Computed values

According to r2SCAN+rVV10, the (010) surface of VW2CN2 (Amm2) (8.5 Å film) (remark: doubtful: it includes the strain energy of another functional's geometry) has a specific surface energy of 3.26 J/m2.
According to PBE, WN (P63mc) has an enthalpy of formation of -0.09 eV atom⁻¹. In the lab, WN (phase not stated) shows a formation enthalpy of -24 kJ/mol.
According to revPBE, MoWN (Imma, no. 74) has a calculated energy band gap of 0.00 eV.
According to LDA, a 2D sheet of rhombohedral WS$_2$ (number of layers: 2) has a calculated smallest direct gap of 1.819 eV. In the lab, bulk WS2 (3R, R3m) shows a smallest direct gap of 2.06 eV (77 K, A exciton transition energy, exciton binding not added).
According to PBEsol, Ti₂NbHfO₈ (P422) (remark: doubtful) has a density of states within about 0.4 eV of the Fermi energy of 0.317 states/eV per atom and a spin polarisation of the electronic states near the Fermi level of 61.75 %.
At the HSE06@PBE level, a 2D sheet of ordered WS$_{1.5}$Se$_{0.5}$ (Cm, no. 8) (1L nanosheet) shows a calculated energy band gap of 2.44 eV.
At the HSE06@PBE level, AlIn$_2$N$_3$ (P3m1, no. 156) shows a calculated largest energy gap near the Fermi level of 1.123 eV and a calculated energy separation between the highest filled and lowest empty states of 1.123 eV.
According to r2SCAN, the (10$\bar{1}$1) surface plane of Sn$_4$As$_3$ (R$\bar{3}$m, no. 166) (3.6 Å thick film) (remark: doubtful) has a density of states within about 0.2 eV of the Fermi energy of 0.317 states/eV per atom.